Computed values

Crystal	Symmetry	System	Theory	DOS within ~0.2 eV of E<sub>F</sub> [states/eV per atom]
Mo<sub>2</sub>S<sub>3</sub>Se<sub>3</sub>V	Cm	atomically thin sheet, 1-layer slab	r²SCAN+D3(BJ)	0.416
strontium nickel silicide (SrNiSi<sub>3</sub>)	I4mm	(100) face, 10.4 Å thick	MGGAC	0.371
TiNbMo<sub>4</sub>Ru<sub>2</sub> intermetallic	R-3m	(10-10) face, 5.1 Å thick	DFT (PBEsol)	1.197
PdNi<sub>2</sub>Al<sub>3</sub> intermetallic	P4/mmm	(110) face, 10.3 Å thick	HSE06 hybrid DFT	0.315